Q: What does rSCAN give for Ti3C2Sn MAX phase [P63/mmc]?
A: The D(E) averaged from about 0.4 eV below to about 0.4 eV above EF is 0.326 states/eV per atom.

Task: estimate the DFT-r2SCAN result for RuCoNiSi6 [P3m1] (at 3 gigapascals).
Answer: D(E) averaged from about 0.2 eV below to about 0.2 eV above EF 0.302 states/eV per atom